Simulation summary

PbGe₇ (331) [#215] was studied in r²SCAN, where its surface formation energy equals 0.89 J/m^2. Within r²SCAN, ScAl₂B₆ (101̄2) [#191] is found to have a surface formation energy of 1.99 J/m^2. Within r²SCAN, Sr₂PdGe₃ (012) [#69] is found to have a surface formation energy of 0.79 J/m^2. Within r²SCAN, ordered Hf₀.₇₅Ti₀.₂₅V₂ (111̄) [#8] is found to have a surface formation energy of 2.11 J/m^2. Within r²SCAN, Mg₃Al₉O₁₅N (001) [#6] (remark: may be polar) is found to have a surface formation energy of 1.82 J/m^2. Within r²SCAN, perovskite NdNiO₃ (121) [#62] is found to have a surface formation energy of 1.37 J/m^2. La₃NS₃ (001) [#62] was studied in r²SCAN+D4, where its surface formation energy equals 0.63 J/m^2. The (100) surface of AlSbI6 [P21/m] was studied in r²SCAN+rVV10, where its surface formation energy equals 0.07 J/m^2. Within r²SCAN+rVV10, Hg₄BeSe₅ (100) [#82] is found to have a surface formation energy of 0.33 J/m^2. Within r²SCAN, the (01-2) surface of Y4Zr3O12 [P-1] is found to have a surface formation energy of 0.99 J/m^2. Within r²SCAN, Nb₁₂InSn₃ (013) [#47] is found to have a surface formation energy of 2.09 J/m^2. The (110) surface of Ca8Ti7GeO24 [I4/m] was studied in r²SCAN, where its surface formation energy equals 1.17 J/m^2. The (11-1) surface of FeAlO4 [P21/c] was studied in r²SCAN, where its surface formation energy equals 0.81 J/m^2. Within r²SCAN, TiNi₂₇Si₂₆ (211) [#221] (no spin) (remark: perhaps lowered by a distortion) is found to have a surface formation energy of 0.69 J/m^2. Within r²SCAN+rVV10, HgSn₂As₂ (101̄1) [#166] (remark: perhaps lowered by a distortion) is found to have a surface formation energy of 0.50 J/m^2. RaAu₂Bi₄ (210) [#136] was studied in r²SCAN+rVV10, where its surface formation energy equals 0.53 J/m^2.